Ba2InNbO6 in P4mm / r2SCAN+rVV10 / bulk modulus 146 GPa
SrBi2O6 in P-31m / BSE on r2SCAN / linear dichroism of the O K edge 1.62 Mb / depth of the O K edge's first peak under the conduction band by the Bethe-Salpeter equation 0.6 eV
TaCu3Po4 in P-43m, temperature: 600, bands: hse06, carriers: electrons, doping: 19 / perturbation theory (r2SCAN) / electronic permittivity, as AMSET was given it 9.9
TlSc2PS2 in P-3m1, (0001) surface / r2SCAN (remark: may be polar) / surface energy 0.67 J/m2